First-principles data

[DFT (PBE)] YAgIn (space group I4mm): elastic Debye temperature = 220.3 K
[SevenNet-0 (machine-learned potential)] Bi₃O₁₄SbSn₄ (space group R3̄m): elastic Debye temperature = 400.7 K
[GFN1-xTB (tight binding)] ordered Sn₀.₂₅Si₀.₂₅Ge₀.₅ (space group P4̄m2): elastic Debye temperature = 271.8 K
[DFT (PBE)] In4SbAs2P (space group P-42m) (remark: doubtful): elastic Debye temperature = 218.9 K
[PET-OMat-S (machine-learned potential)] ordered YRe₂Si₀.₅Ge₀.₅C (space group Amm2): elastic Debye temperature = 340.1 K
[MACE-MPA-0 (machine-learned potential)] tantalum niobium vanadium carbide Ta₃Nb₄VC₈ (space group Cm): elastic Debye temperature = 429.3 K
[DFT (PBE)] barium strontium titanium oxide Ba₂SrTi₃O₉ (space group P3̄m1): elastic Debye temperature = 612.8 K
[PET-OMAD-S (machine-learned potential)] ordered Ga₀.₅Al₀.₅N (space group Pmn2₁): elastic Debye temperature = 708.1 K
[PET-OMat-S (machine-learned potential)] ordered CdS₀.₇₅Te₀.₂₅ (space group Pmm2): elastic Debye temperature = 198.8 K
[PET-MAD-S 1.6 (machine-learned potential)] lithium silver palladium hydride LiAg₃Pd₂H₄ (space group Amm2): elastic Debye temperature = 208.5 K
[SevenNet-l3i5 (machine-learned potential)] ordered Ba₀.₇₅Sr₀.₂₅MnO₃ (space group P3̄m1) (remark: not the ground state): elastic Debye temperature = 447.0 K
[MACE-MPA-0 (machine-learned potential)] ordered InAl₀.₅Ga₀.₅O₃ (space group R3): elastic Debye temperature = 533.4 K
[PET-MAD-S 1.6 (machine-learned potential)] ordered K₀.₂₅Rb₀.₇₅Bi₂ (space group P4̄m2): elastic Debye temperature = 120.8 K
[SevenNet-0 (machine-learned potential)] lutetium aluminum tantalum oxide LuAlTa₂O₈ (space group Immm): elastic Debye temperature = 477.1 K
[DFT-LDA] Li2TaNbN4 (space group C2/m): elastic Debye temperature = 592.1 K
[PET-OMAD-S (machine-learned potential)] CuAu-I Al₀.₅In₀.₅As: elastic Debye temperature = 277.7 K